monoclinic Au5Cu7 (C2/m, #12), neutral vacant Cu site (VCu) (site 4 of 4), 36-atom supercell, Au-rich conditions | r²SCAN | formation enthalpy: 0.68 eV
monoclinic CaAg6Al6 (C2/m, #12), neutral vacant Al site (VAl) (site 2 of 2), supercell size: 26 atoms | r²SCAN | mean outward displacement of first-shell atoms from the defect site: -0.058 Å | maximum displacement of a host atom from its unrelaxed position: 0.136 Å
SrGaAlSe4 (P4/nbm) | GGA-PBEsol | mean atomic volume: 26.0 Å³ per atom
rhombohedral In5As2Sb3 (R-3m, #166), (11-20) face, 6.1 Å slab | LDA | calculated band gap: 0.00 eV; vs measured: bulk InAs0.4Sb0.6 (alloy, F-43m): optical gap 0.1 eV (298 K, approximate composition of gap minimum; may be raised by Moss-Burstein shift, optical absorption)
VW3CN3 (P3m1), neutral C vacancy, 32-atom cell, from the pure elements | r²SCAN | formation enthalpy: 2.09 eV
monoclinic ZrMoTe4 (Cm, #8) | rev-vdW-DF2 | near-Fermi-level density of states (DOS, window half-width ≈ 0.2 eV): 0.641 states/eV per atom
trigonal Mg2Ti4CN (P-3m1, #164), (11-20) face, 6.1 Å slab | HSE06 | near-Fermi-level density of states (DOS, window half-width ≈ 0.2 eV): 0.564 states/eV per atom
MgFe6P4 (P-6m2) | PBEsol+DMFT | largest lasting magnetic moment of any d shell in the paramagnetic regime: 0.424 Bohr magnetons | largest unscreened (instantaneous) d-shell local moment: 1.734 Bohr magnetons